{"compound": "AlS7VY3", "space_group": "P63, No. 173", "method": "DFT (r2SCAN)", "formation enthalpy [eV atom⁻¹]": -2.00}